Q: What does DFT-HSE06 give for the (B_N–Hᵢ) defect complex in h-BN (at the measured lattice, charge 0, spin 1/2, about Cs symmetry, nucleus: B with 3 N at 1.44 to 1.45 Å, 3.96 Å from the atom with the most spin, mean of 2 alike)?
A: The ¹¹B quadrupolar coupling constant CQ is 3.68 MHz, the nuclear quadrupole coupling asymmetry η is 0.05, the integrated spin magnetization in the atom's Voronoi volume is 0.008 electrons, the l = 0 projected spin population in the atom's PAW sphere is 0.002 electrons and the l = 1 component of the spin population in the atom's PAW sphere is 0.006 electrons.